At the DFT (PBEsol) level, the (0001) surface of corundum-type In2O3 (space group R-3c) (9.7 Å film) shows an ionization potential of 6.56 eV. In the lab, In2O3 (Ia-3) shows an ionisation energy of 8.15 eV.
According to DFT (PBE), a neutral H interstitial in Ti (space group Fm-3m) (36-atom cell) has an electronic density of states near the Fermi level (within about 0.4 eV) of 1.574 states/eV per atom.
According to DFT (PBE), the (100) CaMnSi surface (space group P4/nmm) (9.8 Å thick) has a surface energy γ of 1.23 J/m2.
According to DFT (PBE), Sc3Y2AlN6 (space group C2) has a crystal density of 4.788 g cm⁻³, an avg. NN distance r_NN of 2.178 Å, a cell parameter a of 5.597 Å, a cell length b of 9.909 Å, a lattice parameter c of 5.579 Å and a lattice parameter β (conventional cell) of 108.2 °.
According to SevenNet-0 (machine-learned potential), CsKPO3F (space group Pnma) has an E_form of -2.43 eV per atom.
At the r2SCAN+rVV10 level, a neutral vacant sulfur site (Va_S) in galena (lead sulphide) (32 atoms/cell) shows a calculated electronic gap between occupied and empty levels of 0.000 eV.
According to rev-vdW-DF2, a neutral Ga interstitial in NiGa2S4 (space group C2/m) (28-atom cell) has a maximum host-atom displacement of 1.915 Å.
According to DFT (PBE), a neutral Ga-on-Sb antisite (next to 3 Ga and 1 In) in InGa2PSb2 (space group P3m1) (24-atom cell, from the pure elements) (remark: doubtful) has a defect formation enthalpy ΔH_f of 0.89 eV.